We ran r²SCAN on an In atom (bonded to 4 O and 1 H; to 6 O without the defect; 1.91 Å from the defect) at an O vacancy holding one H (charge -1; as H on metal; the missing O was bonded to 1 In, 1 Ga and 1 Zn; nearest metals Ga at 1.4 Å, In at 1.7 Å, Zn at 2.2 Å, Zn at 3.3 Å and In at 3.5 Å) in amorphous InGaZnO$_4$ (remark: not checked against measurements; a learned potential made the glass; metals trap two of the electrons, and in HSE06 such forms are almost never as stable as charge +1; without the cell's charged background, about 0.2 eV higher per unit of positive charge; with the core hole its sign may differ) and found that its initial-state contribution to the In 1s binding energy shift from the average over In atoms in the defect-free film is -0.03 eV and its In 1s binding energy shift without final-state effects, relative to the same atom in the absence of the defect is 0.32 eV.